Simulation summary

| formula | space group | functional | result |
|---|---|---|---|
| BaIrIn₅ | No. 123 | DFT-r2SCAN | bare Drude plasma energy 4.62 eV; smallest principal value of unscreened ħω_p 4.33 eV; lowest-energy plasmon 11.52 eV; −ε′/ε″ (633 nm) 0.47; opaque-surface solar absorptance α_sol 37 %; luminous transmittance of a 10 nm thick film 26 % |
| Mg₅Pt₂AgIn₂ | No. 127 | DFT-r2SCAN | bare Drude plasma energy 5.15 eV; smallest principal value of unscreened ħω_p 4.40 eV; lowest-energy plasmon 11.28 eV; −ε′/ε″ (633 nm) 1.6; opaque-surface solar absorptance α_sol 19 %; luminous transmittance of a 10 nm thick film 27 % |
| BaPtBi | No. 187 | r2SCAN+rVV10 | bare Drude plasma energy 3.97 eV; smallest principal value of unscreened ħω_p 2.32 eV; lowest-energy plasmon 2.79 eV; extent of the optically clear region above the plasmon energy 0.00 eV; −ε′/ε″ (633 nm) 0.26; opaque-surface solar absorptance α_sol 54 % |
| HfTiZn2 | P4/mmm | DFT-r2SCAN | bare Drude plasma energy 2.25 eV; smallest principal value of unscreened ħω_p 2.19 eV; lowest-energy plasmon 15.60 eV; −ε′/ε″ (633 nm) 0.07; opaque-surface solar absorptance α_sol 44 %; luminous transmittance of a 10 nm thick film 23 % |
| Ni₅ZnSe | No. 123 | DFT-r2SCAN | bare Drude plasma energy 1.86 eV; smallest principal value of unscreened ħω_p 1.74 eV; lowest-energy plasmon 16.30 eV; −ε′/ε″ (633 nm) 0.65; opaque-surface solar absorptance α_sol 32 %; luminous transmittance of a 10 nm thick film 24 % |
| MgNiSn | No. 62 | DFT-r2SCAN | bare Drude plasma energy 4.55 eV; smallest principal value of unscreened ħω_p 4.38 eV; lowest-energy plasmon 14.14 eV; −ε′/ε″ (633 nm) 0.23; opaque-surface solar absorptance α_sol 41 %; luminous transmittance of a 10 nm thick film 40 % |
| MgZrNiRh | No. 216 | DFT-r2SCAN | bare Drude plasma energy 5.16 eV; lowest-energy plasmon 13.86 eV; opaque-surface solar absorptance α_sol 43 %; luminous transmittance of a 10 nm thick film 32 %; mean interband ε″ (800–2500 nm) 25 |
| La₂NiGa₁₀ | No. 139 | DFT-r2SCAN | bare Drude plasma energy 3.45 eV; smallest principal value of unscreened ħω_p 2.05 eV; lowest-energy plasmon 14.32 eV; −ε′/ε″ (633 nm) 0.08; opaque-surface solar absorptance α_sol 37 %; luminous transmittance of a 10 nm thick film 15 % |
| PrPt | Cmcm | DFT-r2SCAN | bare Drude plasma energy 5.26 eV; smallest principal value of unscreened ħω_p 4.22 eV; lowest-energy plasmon 11.93 eV; opaque-surface solar absorptance α_sol 46 %; luminous transmittance of a 10 nm thick film 27 %; hyperbolic window width 0.00 eV |
| Mg₂RuSi₂ | No. 12 | DFT-r2SCAN | bare Drude plasma energy 3.65 eV; smallest principal value of unscreened ħω_p 3.14 eV; lowest-energy plasmon 17.52 eV; opaque-surface solar absorptance α_sol 46 %; luminous transmittance of a 10 nm thick film 30 %; hyperbolic window width 0.00 eV |
| CaLaIrCu | No. 38 | DFT-r2SCAN | bare Drude plasma energy 3.67 eV; smallest principal value of unscreened ħω_p 3.47 eV; lowest-energy plasmon 10.57 eV; opaque-surface solar absorptance α_sol 46 %; luminous transmittance of a 10 nm thick film 25 %; hyperbolic window width 0.00 eV |
| ScZrNS | No. 160 | DFT-r2SCAN | bare Drude plasma energy 1.89 eV; smallest principal value of unscreened ħω_p 1.44 eV; lowest-energy plasmon 19.43 eV; opaque-surface solar absorptance α_sol 50 %; luminous transmittance of a 10 nm thick film 35 %; hyperbolic window width 0.00 eV |
| HfPd₆Bi | No. 123 | DFT-r2SCAN | bare Drude plasma energy 3.22 eV; smallest principal value of unscreened ħω_p 2.68 eV; opaque-surface solar absorptance α_sol 42 %; luminous transmittance of a 10 nm thick film 14 %; hyperbolic window width 0.00 eV; mean interband ε″ (800–2500 nm) 33 |
| Nb2PdAu | P4/mmm | DFT-r2SCAN | bare Drude plasma energy 6.33 eV; smallest principal value of unscreened ħω_p 5.60 eV; lowest-energy plasmon 13.03 eV; −ε′/ε″ (633 nm) 0.72; opaque-surface solar absorptance α_sol 33 %; luminous transmittance of a 10 nm thick film 27 % |
| ZrNi₂ | No. 227 | DFT-r2SCAN | bare Drude plasma energy 3.46 eV; lowest-energy plasmon 8.50 eV; −ε′/ε″ (633 nm) 0.50; opaque-surface solar absorptance α_sol 35 %; luminous transmittance of a 10 nm thick film 21 %; mean interband ε″ (800–2500 nm) 56 |
| SrMgCu | P-62m | DFT-r2SCAN | bare Drude plasma energy 3.87 eV; smallest principal value of unscreened ħω_p 3.54 eV; lowest-energy plasmon 10.60 eV; −ε′/ε″ (633 nm) 1.3; opaque-surface solar absorptance α_sol 28 %; luminous transmittance of a 10 nm thick film 43 % |